First-principles data

We ran HSE06@PBE on HfWO5 [C2/m] and found that its calculated bandgap is 3.8 eV.
We ran DFT (PBEsol) on SrZn3Ga [I4mm] (+1.5% biaxial strain in the (110) plane) and found that its DOS near EF (about ±0.2 eV) is 0.455 states/eV per atom, its strain energy is 2.361 meV per atom and its mean in-plane normal stress in the tension-positive convention is 1.443 GPa.